First-principles data

r²SCAN+rVV10 gives monoclinic NaMg2BiSe (P2_1/c, No. 14) an atomic volume of 27.1 Å³ per atom. r²SCAN+rVV10 gives tetragonal CuIn5Te8 (I-4m2, No. 119) an atomic volume of 34.0 Å³ per atom. r2SCAN gives Cu2NiMnO4 (C2/c) an atomic volume of 10.6 Å³ per atom. PBEsol predicts that trigonal LaZnGa2AlP4O (P3m1, No. 156) has an atomic volume of 19.5 Å³ per atom. r2SCAN predicts that Cs2LiScF6 (Fm-3m) has an atomic volume of 16.1 Å³ per atom. r²SCAN+rVV10 gives SmHgW2O8 (P-1) an atomic volume of 15.7 Å³ per atom. HSE06+D3 predicts that GaSbTe (R-3m) has an atomic volume of 28.9 Å³ per atom. r²SCAN+rVV10 gives monoclinic Ga5As5H5IBr4 (Cm, No. 8) an atomic volume of 22.9 Å³ per atom. r²SCAN+rVV10 gives tetragonal Na4In3AlTe8 (P-4, No. 81) an atomic volume of 36.1 Å³ per atom. PBEsol gives orthorhombic Ti2NbGeC (Cmcm, No. 63) an atomic volume of 13.8 Å³ per atom. r2SCAN gives monoclinic SnGeSe2 (Cm, No. 8) an atomic volume of 26.0 Å³ per atom. r²SCAN+rVV10 gives trigonal AlSi4As (P3m1, No. 156) an atomic volume of 21.0 Å³ per atom. optB86b-vdW gives tetragonal AlTiTe (P4/nmm, No. 129) an atomic volume of 19.8 Å³ per atom. r2SCAN predicts that trigonal Li2SnF6 (P-31m, No. 162) has an atomic volume of 10.6 Å³ per atom. r2SCAN predicts that rhombohedral Ba2BiTaO6 has an atomic volume of 15.8 Å³ per atom. r²SCANh gives monoclinic Ca2Hg2Ti3GeO12 (P2_1/c, No. 14) an atomic volume of 10.9 Å³ per atom. PBEsol gives Nb2GaC MAX phase (P6_3/mmc, No. 194) an atomic volume of 14.2 Å³ per atom. r²SCAN+rVV10 predicts that Re2Os3Ag (P-6m2) has an atomic volume of 14.6 Å³ per atom. r2SCAN gives FeTaN2 (P63/mmc) an atomic volume of 10.0 Å³ per atom. r2SCAN gives MnFeSi4 (Cmce) an atomic volume of 12.6 Å³ per atom. r2SCAN predicts that hexagonal Be3N (P6_322, No. 182) has an atomic volume of 7.7 Å³ per atom. r2SCAN gives Li3Cu3Ag (P-6m2) an atomic volume of 13.8 Å³ per atom. r2SCAN predicts that tetragonal NdMn2Ge2 (I4/mmm, No. 139) has an atomic volume of 19.0 Å³ per atom. r²SCAN+U+rVV10 gives triclinic Fe4Sb2O(CO2)2F20 (P1, No. 1) an atomic volume of 13.6 Å³ per atom. r2SCAN predicts that tetragonal BaMo4N5 (P4/mmm, No. 123) has an atomic volume of 13.4 Å³ per atom. r2SCAN predicts that RbNaMgCl4 (P21/c) has an atomic volume of 25.4 Å³ per atom. r2SCAN predicts that NaInPb2 (P4/mmm) has an atomic volume of 27.9 Å³ per atom. r2SCAN gives Zr4Al3C6 (P63/mmc) an atomic volume of 12.3 Å³ per atom. r²SCAN+U predicts that monoclinic GaV2O4F (C2/m, No. 12) has an atomic volume of 12.5 Å³ per atom. optB86b-vdW predicts that BiZn(OH)Te2·5H2O (Cm) has an atomic volume of 13.6 Å³ per atom. r2SCAN gives triclinic Pb2GeTa4O13 (P1, No. 1) an atomic volume of 14.8 Å³ per atom. HSEsol predicts that monoclinic Sb4BO6(BO3) (P2_1, No. 4) has an atomic volume of 20.1 Å³ per atom.